Calculated properties

When the gas-phase oxygen transfer Rh(MeCp) + N2O → RhO(MeCp) + N2 is calculated with ωB97X-D3(BJ), the new Rh–O bond length in the first product is 1.71 angstrom, the Rh-O Mayer BO (bond formed, product 1) is 1.70 and the partial atomic charge (Hirshfeld) on Rh in product 1 is 0.36 e.

When the gas-phase ligand exchange Rh(C2H4)2(acac) + Si2H6 → RhH(C2H4)2 + CH3C(O)CHC(CH3)OSiH2SiH3 (acac: acetylacetonate) is calculated with ωB97X-D3(BJ), the length of the reacting Rh–O bond in the first reactant is 2.05 angstrom, the MBO of the reacting Rh–O bond in reactant 1 is 0.72, the Hirshfeld atomic charge on rhodium in reactant 1 is 0.36 e, the separation between the Si and H atoms of the second reactant's reacting bond is 1.49 angstrom, the MBO of the reacting Si–H bond in reactant 2 is 0.95 and the Hirshfeld stockholder charge on the Si atom where the second reactant reacts is 0.2 e.